First-principles data

| Formula | Symmetry | Case | Theory | Remark | E_surf [J/m^2] |
|---|---|---|---|---|---|
| cadmium germanium nitride (0 1 0) | Pna21 | 10.3 Å slab | PET-OMat-S (machine-learned potential) | - | 1.32 |
| IrSbAs | P21/c | (001) surface, 11.7 Å film | r2SCAN meta-GGA | - | 1.26 |
| Sr2Ca2Bi2S | I4/mmm | (100) surface, 10.3 Å film | PET-MAD-S 1.6 (machine-learned potential) | - | 0.60 |
| ThNCl | P4/nmm | (101) surface, 10.5 Å film | GGA-PBEsol | doubtful: the cell's symmetry or starting geometry may have kept it from a lower structure | 1.10 |
| Ti1 Zn1 (1 0 1) | P4/mmm | 13.5 Å slab | GGA-PBEsol | - | 1.97 |
| Pd2 S2 Y7 (0 1 0) | Imm2 | 14.9 Å slab | HISS | doubtful: it includes the strain energy of another functional's geometry | 1.43 |
| Ir1 P1 Sb1 (0 0 1) | P21/c | 5.8 Å slab | HSE06 hybrid DFT | doubtful: it includes the strain energy of another functional's geometry | 1.40 |
| BaAgSF | P4/nmm | (100) surface, 4.2 Å film | AM05 | doubtful: it includes the strain energy of another functional's geometry | 0.59 |